crystal  system  theory  remark  Q$_{Bader}$ (mean, before modification) of surface Ag that ends up bonded to 1 added O [e]  average Bader charge on surface Ag atoms with 1 added O, after surface modification [e]  mean d(Ag–Ag) of intact back bonds, pre-modification, surface Ag receiving 1 added O [angstrom]  d$_{bb}$(Ag–Ag), mean over intact back bonds, after modification, surface Ag bonded to 1 added O [angstrom]
initially clean Ag(111) after adsorption of 4.6 O atoms per nm²  lateral cell area of 0.86 nm²  r2SCAN+rVV10  a rebuilt layer, which a real surface needn't reach  -0.02  0.22  2.881  2.863